Calculated properties

Ce5Sm2O13 (R3m, No. 160)
functional: hybrid DFT (HSE06)
remark: 4f levels left out
computed Eg (direct): 2.83 eV

K2PtC2 (P-3m1, No. 164)
functional: DFT (r2SCAN)
zero-frequency permittivity ε(0) used in polaron modelling: 11.2

K2MgPd2 (P4/nmm, No. 129)
functional: r²SCAN, from the optical spectrum
free-carrier plasma frequency ωp: 4.35 eV

BaYAgSe3 (Cmcm)
functional: r²SCAN+rVV10
DOS effective mass of electrons mde: 0.75 m0
effective electron mass mn* in the direction of lowest mass: 0.40 m0
m*e along the heaviest axis: 1.10 m0
energy of the next band above the CBM at the same k-point, relative to the CBM: 0.55 eV
DOS effective mass md* for holes: 0.71 m0
hole effective mass in the lightest direction: 0.38 m0

NaLi4 (I4/m, No. 87)
functional: PBEsol with the coupling to phonons
electronic heat capacity coefficient γel: 7.42 mJ/(mol K²)

Mo2In7C (P-3m1)
functional: DFT (r2SCAN)
width of the photon-energy interval showing hyperbolic behaviour: 0.00 eV
C*: 2
lightness index L*: 92
colour coordinate a*: 0.00
color coordinate b*: 2
minimum ħω_p over polarizations: 2.97 eV

RbAuTe (Pmma, No. 51)
functional: DFT (r2SCAN)
calculated density: 5.76 g cm⁻³
decomposition energy ΔEd (compound minus competing phases): 12 meV per atom
atomization energy per atom: 2.92 eV per atom

niobium oxide dibromide (C2, No. 5), gap: HSE06, wavelength: 589, thickness: 500
functional: r²SCAN+rVV10
computed Kane energy EP of the lowest direct interband transition: 0.00 eV

Ba2LaBiO6 (C2/m, No. 12)
functional: hybrid DFT (HSE06)
formation energy: -2.40 eV per atom

ScTiBe2Ge2 (P63/mmc, No. 194)
functional: DFT (r2SCAN)
calculated density: 4.92 g cm⁻³
decomposition energy ΔEd (compound minus competing phases): 30 meV per atom
atomization energy per atom: 4.55 eV per atom
density of states at the Fermi level: 0.39 per eV per atom

TlGeIBr2 (Cm)
functional: r²SCAN+rVV10
volume: 36.0 A^3/atom

LiPt2Be (Fm-3m, No. 225)
functional: DFT (PBEsol)
ρ(300 K) for 8 nm × 8 nm wire: 13.6 μΩ-cm

Cu2MgSnSe4 (I-42m)
functional: r²SCAN with spin-orbit coupling
signed inversion gap at the r2SCAN level (positive if normal, negative if inverted): 0.24 eV

LiSn (I41/amd)
functional: r²SCAN+rVV10
calculated density: 5.01 g cm⁻³
decomposition energy ΔEd (compound minus competing phases): 50 meV per atom
atomization energy per atom: 2.84 eV per atom
density of states at the Fermi level: 0.27 per eV per atom

KCd2 (Imma)
functional: DFT (r2SCAN)
formation energy: -0.09 eV per atom

ScMgZr2 (P3m1, No. 156)
functional: DFT (r2SCAN)
formation energy: 0.06 eV per atom